First-principles data

With r2SCAN meta-GGA, we obtain for CrMnV2O8 [C2/m] a magnetic moment of 0.6 μB/atom.
Calculations on Mo2Co2NiSi4 (molybdenum cobalt nickel silicide) [P3m1, #156] (-1.5% biaxial strain in the (0001) plane) with DFT (PBEsol) yield a density of states within about 0.2 eV of the Fermi level of 0.422 states/eV per atom, an energy relative to the unstrained cell of 6.174 meV/atom and a mean in-plane stress, positive in tension of -4.995 GPa.